{"compound": "Sr2AgIn4Ga3", "space_group": "P-4m2", "method": "DFT-r2SCAN", "mean Bader charge (Sr) [e]": 1.40, "mean Bader charge (Ag) [e]": -0.54, "mean Bader charge (In) [e]": -0.20, "mean Bader charge (Ga) [e]": -0.49}